DFT results

Task: estimate the GGA-PBEsol result for a neutral Ag antisite on the Bi site (site 2 of 2) in PtAgBi<sub>2</sub>O<sub>6</sub> (space group No. 146) (30-atom supercell).
Answer: mean outward shift of the defect site's first shell of neighbours 0.063 Å and largest shift of a host atom 0.464 Å